GaTiTe2 in P63/mmc / DFT (r2SCAN) / volumetric mass density 5.95 g/cm3 / ΔE vs. competing phases 186 meV/atom / E_coh per atom 3.50 eV atom⁻¹ / total DOS at the Fermi energy 0.29 per eV per atom